First-principles data

We ran r²SCAN on interstitial I in Pt (Fm-3m) (under 1 bar of I2, if no compound forms) (remark: not checked against measurements; run without spin, though r2SCAN would give the crystal moments; the small cell strains the interstitial, raising its energy) and found that its base-10 logarithm of the solid solubility of iodine at 100 °C in atoms per matrix atom is -105.3, its base-10 logarithm of the solid solubility of iodine at 400 °C in atoms per matrix atom is -60.3 and its base-10 logarithm of the solid solubility of iodine at 800 °C in atoms per matrix atom is -39.3.
When an I interstitial (I(i)) in trinickel silicide (Ni3Si) (#221) (I takes a site of Si and pushes that atom out, under 1 bar each of HI and H2, if no compound forms) is calculated with RPBE on rescaled r2SCAN geometries (remark: not checked against measurements; the lowest interstitial has a host atom off its site, which may take a high barrier to reach; the whole cell distorts with the interstitial, so it may depend much on the cell's size; the small cell strains the interstitial, raising its energy), the base-10 logarithm of the solid solubility of iodine at 100 °C in atoms per matrix atom is -102.5, the base-10 logarithm of the solid solubility of iodine at 400 °C in atoms per matrix atom is -58.7 and the base-10 logarithm of the solid solubility of iodine at 800 °C in atoms per matrix atom is -38.2.
When the I–vacancy complex in aluminum (Al) (#225) (vacancies in equilibrium, under 1 bar each of HI and H2, if no compound forms) is calculated with r2SCAN+rVV10 on rescaled r2SCAN geometries (remark: not checked against measurements), the base-10 logarithm of the solid solubility of iodine at 100 °C in atoms per matrix atom is -47.2, the base-10 logarithm of the solid solubility of iodine at 400 °C in atoms per matrix atom is -28.3 and the base-10 logarithm of the solid solubility of iodine at 800 °C in atoms per matrix atom is -19.5.